| Compound | Space group | Case | Method | Remark | Total spin moment m_s of the cell [μ_B] | Largest local magnetic moment (spin contribution) [μ_B] |
|---|---|---|---|---|---|---|
| CrLiS₂ | C2/m | neutral Cr vacancy, 32-atom cell | AM05 | - | 2.096 | 2.562 |
| BaSe | I4/mmm | neutral Ba vacancy, under -0.75% of biaxial strain in the (001) plane, 32-atom cell | GGA-PBEsol | doubtful | 0.250 | 0.026 |
| GaIn₃SSe₃ | P3m1 | As substituting for Se (site 2 of 3), 1 in 12 | PBE+D3(BJ) | doubtful | 0.211 | 0.022 |
| Ba₂O₆RuSn | P4/mmm | Sb substituting for Sn, 1 in 4 | r²SCAN | doubtful | 7.322 | 1.052 |